DFT results

Q: What does HSE06 hybrid DFT give for Mg at the Ga position (Mg_Ga) (next to 4 Sb) in Ga3AlAsSb3 (space group Pmm2, No. 25) (1 of 12 replaced) (remark: doubtful: it includes the strain energy of another functional's geometry)?
A: The substitution energy is 0.72 eV.

Task: estimate the DFT (PBEsol) result for Fe substituting for Al (6-fold site) in sillimanite (Al2SiO5) (space group Pnma) (1 in 8).
Answer: substitution energy 5.23 eV

Task: estimate the MACE-MPA-0 (machine-learned potential) result for Ni substituting for Co in Y2RuCo (space group P4/mmm) (1 in 8).
Answer: substitution energy -0.65 eV

Q: What does r2SCAN meta-GGA give for Si substituting for As (site 3 of 4) in Ga6PAs4Sb (space group Pmm2) (1 in 8)?
A: The substitution energy is 1.62 eV.

Task: estimate the DFT (PBEsol) result for Fe substituting for Pt (next to 11 Cu and 1 Pt) in Pt3Cu8 (space group C2/m) (1 in 9).
Answer: substitution energy 1.07 eV

Q: What does DFT (PBEsol) give for Mn at the W position (Mn_W) in hP12-tungsten diboride (space group P6_3/mmc, No. 194) (1 of 16 replaced)?
A: The substitution energy is 0.31 eV.

Q: What does r2SCAN+SOC give for Zn at the Al position (Zn_Al) in Ca3AuAl3Ge2 (space group P31m, No. 157) (1 of 9 replaced) (remark: doubtful: it includes the strain energy of another functional's geometry)?
A: The substitution energy is 0.06 eV.

Task: estimate the AM05 result for As substituting for Si in Ti2RhSi2 (space group P4/mbm) (1 in 12) (remark: doubtful: it includes the strain energy of another functional's geometry).
Answer: substitution energy 0.53 eV